HSE06+D3 predicts that W2Se2IBr (P-4m2, no. 115) has a ΔHf of -0.42 eV per atom.

r2SCAN meta-GGA predicts that BaCu5S4 (Cm) has a ΔHf of -0.69 eV per atom.